Within isotropic Eliashberg theory in PBEsol, ScTiRhPd in F-43m is found to have a superconducting temperature by isotropic Eliashberg theory of 6.4 K.
platinum monoboride in No. 164 was studied in isotropic Eliashberg theory in PBEsol, where its superconducting temperature by isotropic Eliashberg theory equals 0.0 K.
CaAcSb in I4/mmm was studied in isotropic Eliashberg theory in PBEsol, where its superconducting temperature by isotropic Eliashberg theory equals 0.0 K.
BiThPo in No. 129 was studied in isotropic Eliashberg theory in PBEsol, where its superconducting temperature by isotropic Eliashberg theory equals 0.0 K.
Within isotropic Eliashberg theory in PBEsol, Ir$_{3}$Mg$_{2}$Ge in No. 164 is found to have a superconducting temperature by isotropic Eliashberg theory of 0.0 K.
Within isotropic Eliashberg theory in PBEsol, PtMg$_{2}$ in No. 140 is found to have a superconducting temperature by isotropic Eliashberg theory of 0.0 K.
Ir$_{2}$ScSi$_{2}$ in No. 139 was studied in isotropic Eliashberg theory in PBEsol, where its superconducting temperature by isotropic Eliashberg theory equals 0.1 K.
La3Ga in Pm-3m was studied in isotropic Eliashberg theory in r2SCAN, where its superconducting temperature by isotropic Eliashberg theory equals 16.1 K. In experiments on La3Ga (Pm-3m), the superconducting temperature is 5.84 K (Cu3Au type).